First-principles data

LiAg2Al intermetallic [Fm-3m], after r2SCAN structural relaxation
functional: r2SCAN + Boltzmann transport with a constant mean free path
remark: this method missed its lab check
n_H(295 K) from the magnitude of the mean Hall coefficient: 10.3 ×10²² cm⁻³
295 K Hall mobility per nm of MFP: 0.691 cm2/V·s

fluorinated (111)-oriented slab of bixbyite In2O3 with 3.4 × 10¹⁴ fluorine atoms per cm², reaction In(py)* + 3 F* → In vacancy + InF3(py)(g) (py = pyridine) at a top In atom (originally bonded to 3 O and 3 F), 1.78 nm² surface cell
functional: rev-vdW-DF2//r2SCAN+rVV10
remark: not checked against measurements; a state may be metastable
energy to desorb the etch product: 4.60 eV